First-principles data

Q: What does the RPA on the rivals' mixture (on r²SCAN's orbitals) give for HfPt4Al in P4/mmm?
A: The RPA energy relative to competing phases is 45 meV per atom.

Task: estimate the the RPA on the rivals' mixture (on r²SCAN's orbitals) result for Hf₂S₅ in P2₁/m.
Answer: RPA energy relative to competing phases 8 meV per atom

Task: estimate the the RPA on the rivals' mixture (on r²SCAN's orbitals) result for Na2Rh2Ga2B in I4/mmm.
Answer: RPA energy relative to competing phases 167 meV per atom

Task: estimate the the RPA on the rivals' mixture (on r²SCAN's orbitals) result for Ca₂ZrO₄ in Pbam.
Answer: RPA energy relative to competing phases -6 meV per atom

Task: estimate the the RPA on the rivals' mixture (on r²SCAN's orbitals) result for Y₂HfH₇ in P3̄m1.
Answer: RPA energy relative to competing phases 42 meV per atom

Task: estimate the the RPA on the rivals' mixture (on r²SCAN's orbitals) result for InGa₃O₆ in C2/c.
Answer: RPA energy relative to competing phases 4 meV per atom